Calculated properties

1. Sn2P2Te5 (P-3m1): r2SCAN+rVV10 (remark: doubtful: the gap is so narrow that the bands may be crossed or inverted) theoretical band gap 0.1 eV
2. RbNaZnS2 (rubidium sodium zinc sulfide) (C2/c), +3.6% shear strain between [010] and [100]: HSE06 theoretical band gap 3.4 eV
3. ordered Si0.5Ge0.5 (Fmmm), at 3 GPa: HSE06 volume 22 Å³/atom
4. SrAgIn intermetallic (Imm2): AM05 (remark: doubtful: it includes the strain energy of another functional's geometry) formation energy -0.4 eV/atom